Within r²SCAN+U, La2Mn3Sb3O14 (No. 12) is found to have a mean electron effective mass of 2.20 m_e.